Computed values

compound	symmetry	system	theory	remark	isotropic ²⁹Si hyperfine coupling a [MHz]	axial ²⁹Si hyperfine coupling b (A∥ = a + 2b) [MHz]
diamond cubic silicon	-	substitutional manganese impurity (MnSi), charge -2, spin 5/2, about Td symmetry, nucleus: Si with 4 Si at 2.34 to 2.36 Å, 5.96 Å from the atom with the most spin, mean of 12 alike	HSE06	the isotropic part lacks core polarization	-2.37	-0.27
4H-silicon carbide	-	vacant silicon site (VSi), 4H polytype, charge -3, spin 1/2, on the quasi-cubic site of Si, about Cs symmetry, nucleus: Si with 4 C at 1.83 to 1.91 Å, 1.83 Å from the atom with the most spin, mean of 2 alike	r2SCAN on HSE06 geometries	the isotropic part lacks core polarization	30.9	0.62
β-silicon nitride	-	carbon-on-silicon substitution (CSi), charge -3, spin 1/2, about C1 symmetry, nucleus: Si with 4 N at 1.72 to 1.74 Å, 2.51 Å from the atom with the most spin	r2SCAN on HSE06 geometries	this charge is never the stable one; the isotropic part lacks core polarization	-10.7	-1.03
alpha-quartz silica	P3221	carbon-on-silicon substitution (CSi), charge +1, spin 1/2, about C1 symmetry, nucleus: Si with 4 O at 1.61 to 1.62 Å, 4.18 Å from the atom with the most spin	DD-PBE0 on HSE06 geometries	the isotropic part lacks core polarization	1.07	-0.17
disilicon dinitride oxide	Cmc21	vacant silicon site (VSi), charge +1, spin 1/2, about C1 symmetry, nucleus: Si with 1 O at 1.64 Å and 3 N at 1.70 to 1.72 Å, 1.64 Å from the atom with the most spin	HSE06	the state is in doubt; the isotropic part lacks core polarization	41.3	-1.08
hafnium silicate	I41/amd	silicon–oxygen divacancy (VSi–VO), charge -3, spin 1/2, about Cs symmetry, nucleus: Si with 4 O at 1.63 Å, 2.93 Å from the atom with the most spin	HSE06	the isotropic part lacks core polarization	-47.9	-0.86
zinc-blende SiGe	-	vacant silicon site (VSi), an ordered alloy, charge +1, spin 1/2, about C3v symmetry, nucleus: Si with 4 Ge at 2.40 Å, 4.68 Å from the atom with the most spin, mean of 3 alike	DD-PBE0 on HSE06 geometries	sensitive to the k-mesh; the isotropic part lacks core polarization	2.33	-0.41